First-principles data

Task: estimate the r2SCAN+rVV10 result for tetragonal (P42/nmc) HfO2 with Gd on 12.5% of the cation sites, Ti on 6.25% of the cation sites and compensating vacancies on 3.12% of the O sites (stress-free, one quasi-random Hf26Gd4Ti2O62 cell) (remark: not checked against measurements; the tetragonal cell is distorted, and is tetragonal only on average; nearer to cubic than to tetragonal).
Answer: shortest edge length of the pseudo-cubic unit cell 5.103 Å, middle pseudocubic lattice parameter 5.114 Å and largest pseudocubic lattice parameter 5.130 Å

Task: estimate the r2SCAN+rVV10 result for Mg-substituted m-phase Hf0.5Zr0.5O2 (P21/c) with a Mg cation fraction of 3.12% and a compensating O-vacancy fraction of 1.56% (in-plane cell vectors of the polar phase's (001) plane scaled by +1% biaxial strain, own orientation of lowest energy, one special quasi-random Zr16Hf15MgO63 cell) (remark: not checked against measurements).
Answer: shortest edge length of the pseudo-cubic unit cell 5.088 Å, middle pseudocubic lattice parameter 5.229 Å and largest pseudocubic lattice parameter 5.294 Å

Q: What does r2SCAN+rVV10 give for Gd:Hf0.5Zr0.5O2 in the antipolar Pbca phase, 6.25 cation% Gd, with compensating V_O on 1.56% of O sites (in-plane cell vectors of the polar phase's (001) plane scaled by 0% biaxial strain, own orientation of lowest energy, one special quasi-random Hf15Zr15Gd2O63 cell) (remark: not checked against measurements)?
A: The shortest edge length of the pseudo-cubic unit cell is 5.058 Å, the middle pseudocubic lattice parameter is 5.084 Å and the largest pseudocubic lattice parameter is 5.269 Å.

Q: What does GGA-PBEsol give for the polar Pca2₁ phase of Hf0.5Zr0.5O2 with 3.12 cat.% Ca and compensating vacancies on 1.56% of O sites (in-plane cell vectors of the polar phase's (001) plane scaled by +3% biaxial strain, own orientation of lowest energy, one special quasi-random Zr16Hf15CaO63 cell) (remark: not checked against measurements)?
A: The shortest edge length of the pseudo-cubic unit cell is 4.949 Å, the middle pseudocubic lattice parameter is 5.190 Å and the largest pseudocubic lattice parameter is 5.402 Å.

Task: estimate the LDA result for Dy:Hf0.5Zr0.5O2 in the antipolar Pbca phase, 12.5 cation% Dy, with compensating V_O on 3.12% of O sites (fully relaxed, single Hf14Zr14Dy4O62 SQS) (remark: not checked against measurements).
Answer: shortest edge length of the pseudo-cubic unit cell 5.022 Å, middle pseudocubic lattice parameter 5.078 Å and largest pseudocubic lattice parameter 5.204 Å

Task: estimate the r²SCAN result for m-phase ZrO2 (P21/c) containing gadolinium at 12.5% and tantalum at 12.5% of all cations (fully relaxed, single Zr24Gd4Ta4O64 SQS) (remark: not checked against measurements).
Answer: shortest edge length of the pseudo-cubic unit cell 5.169 Å, middle pseudocubic lattice parameter 5.257 Å and largest pseudocubic lattice parameter 5.339 Å

Q: What does GGA-PBEsol give for non-polar orthorhombic (Pbcn) HfO2 with Al on 12.5% of the cation sites and Ta on 12.5% of the cation sites (stress-free, one quasi-random Hf24Al4Ta4O64 cell) (remark: not checked against measurements)?
A: The shortest edge length of the pseudo-cubic unit cell is 4.831 Å, the middle pseudocubic lattice parameter is 5.120 Å and the largest pseudocubic lattice parameter is 5.650 Å.

Q: What does LDA give for Dy-substituted m-phase ZrO2 (P21/c) with a Dy cation fraction of 18.8% and a compensating O-vacancy fraction of 4.69% (fully relaxed, single Zr26Dy6O61 SQS) (remark: not checked against measurements)?
A: The shortest edge length of the pseudo-cubic unit cell is 5.159 Å, the middle pseudocubic lattice parameter is 5.190 Å and the largest pseudocubic lattice parameter is 5.285 Å.

Q: What does LDA give for monoclinic (P21/c) Hf0.5Zr0.5O2 with La on 6.25% of the cation sites and compensating vacancies on 1.56% of the O sites (clamped to the polar phase's (111) plane at +2% biaxial strain, in its own lowest orientation, one quasi-random Hf15Zr15La2O63 cell) (remark: not checked against measurements)?
A: The shortest edge length of the pseudo-cubic unit cell is 4.943 Å, the middle pseudocubic lattice parameter is 5.092 Å and the largest pseudocubic lattice parameter is 5.301 Å.

Task: estimate the r²SCAN result for m-phase ZrO2 (P21/c) containing lanthanum at 3.12% and niobium at 3.12% of all cations (fully relaxed, single Zr30LaNbO64 SQS) (remark: not checked against measurements).
Answer: shortest edge length of the pseudo-cubic unit cell 5.168 Å, middle pseudocubic lattice parameter 5.240 Å and largest pseudocubic lattice parameter 5.337 Å

Q: What does GGA-PBEsol give for tetragonal (P42/nmc) Hf0.5Zr0.5O2 with Sn on 6.25% of the cation sites (stress-free, one quasi-random Hf15Zr15Sn2O64 cell) (remark: not checked against measurements)?
A: The shortest edge length of the pseudo-cubic unit cell is 5.060 Å, the middle pseudocubic lattice parameter is 5.060 Å and the largest pseudocubic lattice parameter is 5.189 Å.

Q: What does LDA give for tetragonal (P42/nmc) HfO2:Nb,N with Nb at a cation-site fraction of 6.25% and N at an anion-site fraction of 3.12% (fully relaxed, single Hf30Nb2O62N2 SQS) (remark: not checked against measurements)?
A: The shortest edge length of the pseudo-cubic unit cell is 5.000 Å, the middle pseudocubic lattice parameter is 5.004 Å and the largest pseudocubic lattice parameter is 5.104 Å.

Task: estimate the GGA-PBEsol result for ZrO2:Ti (Pca2₁, Ti on 6.25% of cation sites) (in-plane cell vectors of the polar phase's (111) plane scaled by +1% biaxial strain, own orientation of lowest energy, one special quasi-random Zr30Ti2O64 cell) (remark: not checked against measurements).
Answer: shortest edge length of the pseudo-cubic unit cell 5.046 Å, middle pseudocubic lattice parameter 5.067 Å and largest pseudocubic lattice parameter 5.282 Å

Q: What does r2SCAN+rVV10 give for antipolar orthorhombic ZrO2 (Pbca) with 3.12 cat.% Al, 3.12 cat.% Gd and charge-compensating oxygen vacancies (1.56% of O sites) (fully relaxed, single Zr30AlGdO63 SQS) (remark: not checked against measurements)?
A: The shortest edge length of the pseudo-cubic unit cell is 5.039 Å, the middle pseudocubic lattice parameter is 5.094 Å and the largest pseudocubic lattice parameter is 5.254 Å.

Q: What does HSE give for Be-substituted m-phase Hf0.5Zr0.5O2 (P21/c) with a Be cation fraction of 3.12% and a compensating O-vacancy fraction of 1.56% (fully relaxed, single Zr16Hf15BeO63 SQS) (remark: not checked against measurements)?
A: The shortest edge length of the pseudo-cubic unit cell is 5.129 Å, the middle pseudocubic lattice parameter is 5.181 Å and the largest pseudocubic lattice parameter is 5.313 Å.

Q: What does LDA give for t-HfO2 (space group P42/nmc) with 6.25% Si placed in adjacent cation planes in turn, the planes perpendicular to c of the polar phase (fully relaxed Hf30Si2O64 supercell) (remark: not checked against measurements; the tetragonal cell is distorted, and is tetragonal only on average)?
A: The shortest edge length of the pseudo-cubic unit cell is 4.981 Å, the middle pseudocubic lattice parameter is 5.003 Å and the largest pseudocubic lattice parameter is 5.127 Å.

Task: estimate the LDA result for the tetragonal (P42/nmc) phase of Hf0.5Zr0.5O2 doped with Sb on 12.5% of cation sites, with 3.12% of the O sites vacant for charge compensation (fully relaxed, single Hf14Zr14Sb4O62 SQS) (remark: not checked against measurements; the tetragonal cell is distorted, and is tetragonal only on average).
Answer: shortest edge length of the pseudo-cubic unit cell 5.039 Å, middle pseudocubic lattice parameter 5.067 Å and largest pseudocubic lattice parameter 5.160 Å

Q: What does GGA-PBEsol give for monoclinic HfO2 (P21/c) alloyed with Te at 3.12% of the metal sites (fully relaxed, single Hf31TeO64 SQS) (remark: not checked against measurements)?
A: The shortest edge length of the pseudo-cubic unit cell is 5.108 Å, the middle pseudocubic lattice parameter is 5.179 Å and the largest pseudocubic lattice parameter is 5.287 Å.

Task: estimate the GGA-PBEsol result for tetragonal (P42/nmc) Hf0.5Zr0.5O2 with Al on 6.25% of the cation sites, Sc on 6.25% of the cation sites and compensating vacancies on 3.12% of the O sites (stress-free, one quasi-random Hf14Zr14Al2Sc2O62 cell) (remark: not checked against measurements; the tetragonal cell is distorted, and is tetragonal only on average).
Answer: shortest edge length of the pseudo-cubic unit cell 5.055 Å, middle pseudocubic lattice parameter 5.073 Å and largest pseudocubic lattice parameter 5.135 Å

Q: What does HSE give for tetragonal (P42/nmc) ZrO2 doped with 6.25 at.% Ce (cation basis) (fully relaxed, single Zr30Ce2O64 SQS) (remark: not checked against measurements)?
A: The shortest edge length of the pseudo-cubic unit cell is 5.095 Å, the middle pseudocubic lattice parameter is 5.097 Å and the largest pseudocubic lattice parameter is 5.218 Å.

Q: What does r2SCAN+rVV10 give for the polar Pca2₁ phase of ZrO2 with 6.25 cat.% Sc and compensating vacancies on 1.56% of O sites (in-plane cell vectors of the polar phase's (001) plane scaled by +1% biaxial strain, own orientation of lowest energy, one special quasi-random Zr30Sc2O63 cell) (remark: not checked against measurements)?
A: The shortest edge length of the pseudo-cubic unit cell is 5.036 Å, the middle pseudocubic lattice parameter is 5.111 Å and the largest pseudocubic lattice parameter is 5.313 Å.

Q: What does r²SCAN give for the tetragonal (P42/nmc) phase of Hf0.5Zr0.5O2 doped with Fe on 6.25% of cation sites, with 1.56% of the O sites vacant for charge compensation (fully relaxed, single Hf15Zr15Fe2O63 SQS) (remark: not checked against measurements)?
A: The shortest edge length of the pseudo-cubic unit cell is 5.075 Å, the middle pseudocubic lattice parameter is 5.083 Å and the largest pseudocubic lattice parameter is 5.203 Å.

Q: What does r2SCAN+rVV10 give for tetragonal (P42/nmc) ZrO2 with Gd on 6.25% of the cation sites and compensating vacancies on 1.56% of the O sites (clamped to the polar phase's (111) plane at -1% biaxial strain, in its own lowest orientation, one quasi-random Zr30Gd2O63 cell) (remark: not checked against measurements)?
A: The shortest edge length of the pseudo-cubic unit cell is 5.087 Å, the middle pseudocubic lattice parameter is 5.100 Å and the largest pseudocubic lattice parameter is 5.192 Å.

Q: What does HSE give for the tetragonal (P42/nmc) phase of Hf0.5Zr0.5O2 doped with In on 18.8% of cation sites, with 4.69% of the O sites vacant for charge compensation (fully relaxed, single Hf13Zr13In6O61 SQS) (remark: not checked against measurements; the tetragonal cell is distorted, and is tetragonal only on average; nearer to cubic than to tetragonal)?
A: The shortest edge length of the pseudo-cubic unit cell is 5.106 Å, the middle pseudocubic lattice parameter is 5.108 Å and the largest pseudocubic lattice parameter is 5.130 Å.

Task: estimate the r2SCAN+rVV10 result for monoclinic (P21/c) HfO2 with Gd on 6.25% of the cation sites and compensating vacancies on 1.56% of the O sites (clamped to the polar phase's (111) plane at +1% biaxial strain, in its own lowest orientation, one quasi-random Hf30Gd2O63 cell) (remark: not checked against measurements; the monoclinic phase is strongly distorted).
Answer: shortest edge length of the pseudo-cubic unit cell 5.091 Å, middle pseudocubic lattice parameter 5.193 Å and largest pseudocubic lattice parameter 5.411 Å

Q: What does GGA-PBEsol give for tetragonal (P42/nmc) ZrO2:La,Cl with La at a cation-site fraction of 3.12% and Cl at an anion-site fraction of 1.56% (fully relaxed, single Zr31LaO63Cl SQS) (remark: not checked against measurements; the tetragonal cell is distorted, and is tetragonal only on average)?
A: The shortest edge length of the pseudo-cubic unit cell is 5.113 Å, the middle pseudocubic lattice parameter is 5.124 Å and the largest pseudocubic lattice parameter is 5.250 Å.

Q: What does GGA-PBEsol give for tetragonal (P42/nmc) HfO2 doped with 12.5 at.% Ti (cation basis) (in-plane cell vectors of the polar phase's (111) plane scaled by -2% biaxial strain, own orientation of lowest energy, one special quasi-random Hf28Ti4O64 cell) (remark: not checked against measurements; the tetragonal cell is distorted, and is tetragonal only on average)?
A: The shortest edge length of the pseudo-cubic unit cell is 5.017 Å, the middle pseudocubic lattice parameter is 5.025 Å and the largest pseudocubic lattice parameter is 5.207 Å.

Task: estimate the GGA-PBEsol result for antipolar orthorhombic (Pbca) HfO2 doped with 18.8 cat.% Si (fully relaxed, single Hf26Si6O64 SQS) (remark: not checked against measurements).
Answer: shortest edge length of the pseudo-cubic unit cell 4.950 Å, middle pseudocubic lattice parameter 5.044 Å and largest pseudocubic lattice parameter 5.135 Å

Q: What does r2SCAN+rVV10 give for La-substituted m-phase Hf0.5Zr0.5O2 (P21/c) with a La cation fraction of 12.5% and a compensating O-vacancy fraction of 3.12% (in-plane cell vectors of the polar phase's (001) plane scaled by 0% biaxial strain, own orientation of lowest energy, one special quasi-random Hf14Zr14La4O62 cell) (remark: not checked against measurements)?
A: The shortest edge length of the pseudo-cubic unit cell is 5.112 Å, the middle pseudocubic lattice parameter is 5.287 Å and the largest pseudocubic lattice parameter is 5.340 Å.

Q: What does GGA-PBEsol give for the polar Pca2₁ phase of HfO2 with 3.12 cat.% Sr and compensating vacancies on 1.56% of O sites (in-plane cell vectors of the polar phase's (111) plane scaled by -3% biaxial strain, own orientation of lowest energy, one special quasi-random Hf31SrO63 cell) (remark: not checked against measurements)?
A: The shortest edge length of the pseudo-cubic unit cell is 4.984 Å, the middle pseudocubic lattice parameter is 5.007 Å and the largest pseudocubic lattice parameter is 5.174 Å.

Task: estimate the LDA result for Gd-substituted m-phase ZrO2 (P21/c) with a Gd cation fraction of 12.5% and a compensating O-vacancy fraction of 3.12% (in-plane cell vectors of the polar phase's (111) plane scaled by +2% biaxial strain, own orientation of lowest energy, one special quasi-random Zr28Gd4O62 cell) (remark: not checked against measurements).
Answer: shortest edge length of the pseudo-cubic unit cell 4.999 Å, middle pseudocubic lattice parameter 5.113 Å and largest pseudocubic lattice parameter 5.322 Å

Task: estimate the LDA result for monoclinic ZrO2 (P21/c) alloyed with Sn at 25% of the metal sites (fully relaxed, single Zr24Sn8O64 SQS) (remark: not checked against measurements).
Answer: shortest edge length of the pseudo-cubic unit cell 5.096 Å, middle pseudocubic lattice parameter 5.127 Å and largest pseudocubic lattice parameter 5.300 Å